Computed values

Task: estimate the PBEsol+DMFT result for In₂AlPdPt₂Zr₃ [Amm2, #38].
Answer: maximum long-time d-shell magnetic moment in the paramagnetic phase 0.013 μB, max. d-shell μ_inst 0.743 μB and quasiparticle mass enhancement 1.001

Q: What does PBEsol give for Zn₄Zr₅Sc [P4/mmm, #123] (remark: without LO-TO splitting)?
A: The highest optical phonon frequency at Γ is 204 cm-1.

Q: What does HSE06 give for GeSi5C2 [P3m1]?
A: The calculated band gap is 0.0 eV.

Task: estimate the HSE06 result for a (0001) slab of AlFe₂ (roughly 10 Å in thickness, a {111} face of the cubic parent, outermost iron substituted with manganese).
Answer: magnetization M 2.0 μ_B/atom

Q: What does r2SCAN give for the (110) facet of AgPt₂B [P2₁/m, #11] (film 12.5 angstroms in thickness)?
A: The γ_surf is 1.4 J/m².

Task: estimate the TASK result for Au at the Cd position (site 2 of 2) in HgCd₅Se₆ [P31m, #157] (substituted fraction x = 1/15) (remark: doubtful).
Answer: total magnetization of the cell 0.453 μB and maximum atom-resolved spin moment 0.103 μB

Task: estimate the HSE06 result for Sb substituting for Sn in Ba2Sr3Ga5Sn [P-6m2] (1 in 4) (remark: doubtful).
Answer: mean density of states in a window of roughly ±0.4 eV centred on E_F 0.220 states/eV per atom

Task: estimate the HSE06 result for the (001) surface of Ta2W [Cmcm] (9.2 Å film).
Answer: mean density of states in a window of roughly ±0.2 eV centred on E_F 0.712 states/eV per atom